DFT results

4H-SiC (P63mc), Li on C's site, 4H polytype, quasi-cubic (k) C site, charge +3, Li relaxed off the site, like an interstitial beside a vacancy | HSE06 (partly with r2SCAN force constants) + T-matrix (remark: not checked against measurements; the defect's scattering is probably a little low; a weak resonance can come from the cell's size; from a small supercell, whose images affect the defect strongly) | phonon-scattering resonance frequency f_res: 3.2 THz